DFT results

Formula	Symmetry	Method	Remark	Magnetic moment [μ_B/atom]
Mn2HgCd	Fm-3m	GGA-PBE	-	0.00
Mn3Cr3O8	R-3m	HSE	not the ground state	1.64